Computed values

r²SCAN gives an O atom (bonded to 2 Ga and 1 Zn; to 1 In, 2 Ga and 1 Zn without the defect; 3.00 Å from the defect) at interstitial H (charge +1; as a hydroxyl; nearest metals Ga at 2.5 Å, In at 2.6 Å, In at 2.7 Å, In at 2.9 Å and Ga at 2.9 Å) in glassy InGaZnO4 (remark: not checked against measurements; a learned potential made the glass; includes a lasting rearrangement of the glass; without the cell's charged background, about 0.2 eV higher per unit of positive charge; with the core hole its sign may differ) an O 1s XPS binding energy shift (initial-state approximation) referenced to the mean of all O sites in the defect-free film of 0.14 eV and a defect-induced initial-state shift in the O 1s binding energy of the same atom of 0.21 eV.